## rock-salt HfN (space group Fm-3m)
time-dependent LDA results
energy of the dominant peak in the electron energy-loss spectrum from time-dependent DFT: 22.8 eV

## cubic ordered HgTe0.75Se0.25 (space group P-43m), temperature: 300, doping: 20
r²SCAN results
transport effective mass of electrons for n = 10²⁰ cm⁻³ at 300 K: 0.24 m_e
Fermi surface complexity factor at 300 K for an electron concentration of 10²⁰ cm⁻³: 1.2
transport effective mass of holes for p = 10²⁰ cm⁻³ at 300 K: 0.55 m_e
complexity factor (p-type, 10²⁰ carriers/cm³, 300 K): 1.4
peak thermoelectric power factor (PF) for holes along the most favourable axis at 300 K with a constant relaxation time of 10 fs: 4.1 μW/(cm K²)